Hf2Rh (Fd-3m), Ta substituting for Hf (6-fold site), 1 in 16 by HSE06 hybrid DFT => substitution energy 0.54 eV